1. K2Ag4S3 in C2/m: r2SCAN+rVV10 elongation of the equilibrium shape 1.15, flatness of the equilibrium shape 1.393, share of the equilibrium shape on its main form of face 37 %, mean surface energy of the equilibrium shape 0.46 J/m², formation energy of a 5 nm particle -0.516 eV per atom, sphericity of the equilibrium shape 0.89